Within PET-OMat-S (machine-learned potential), As3BGa3N (space group Cm) is found to have a formation energy of -0.06 eV/atom. An ultrathin sheet of FeNbSe2 (space group P2_1/c) (1 layer) was studied in MACE-MPA-0 (machine-learned potential) (remark: doubtful: it includes the strain energy of another functional's geometry), where its formation energy equals -0.51 eV/atom. Within r²SCAN, TaNb2W2Si10 (space group Fmmm) is found to have a formation energy of -0.37 eV/atom. Within GGA-PBEsol, Ca3Ge2In3Rh (space group P-62m) is found to have a formation energy of -0.60 eV/atom. Within r²SCAN, Co2PdNi (space group P-6m2) is found to have a formation energy of 0.06 eV/atom. Within GGA-PBEsol, Hf3Si4Ta4Ti (space group Amm2) is found to have a formation energy of -0.66 eV/atom. Cd2Mg6S9Te3Zn4 (space group Pm) was studied in r²SCAN (remark: doubtful: it includes the strain energy of another functional's geometry), where its formation energy equals -1.07 eV/atom. Within SOGGA, Ir5MgMo4 (space group P4/mmm) (remark: doubtful: it includes the strain energy of another functional's geometry) is found to have a formation energy of -0.30 eV/atom. Within vdW-DF3-opt1, ordered Sr0.5Ca0.5Ga (space group Amm2) (remark: doubtful: it includes the strain energy of another functional's geometry) is found to have a formation energy of -0.48 eV/atom. Within GGA-PBEsol, Al5AsNP3 (space group Imm2) is found to have a formation energy of -0.57 eV/atom. Mn3MoTi2 (space group P4/mmm) was studied in WC (remark: doubtful: it includes the strain energy of another functional's geometry), where its formation energy equals -0.23 eV/atom. Within r2SCAN+SOC, a sheet of Zr4Se3Te5 (space group Pm) (1 layer) (remark: doubtful: it includes the strain energy of another functional's geometry) is found to have a formation energy of -1.23 eV/atom.